At the ωB97X-D3(BJ) level, the reaction of TiH₂Cl₂ with H₂ to form TiH₃Cl and HCl in the gas phase shows a Ti–H internuclear separation for the new bond in the first-listed product of 1.68 Å, a Mayer bond order (MBO) of the newly formed Ti–H bond in the first product of 0.97, a Hirshfeld partial charge on the Ti atom of the first product of 0.52 e, a H-Cl bond length in the second product (bond formed by the reaction) of 1.28 Å and a MBO of the newly formed H–Cl bond in product 2 of 0.99.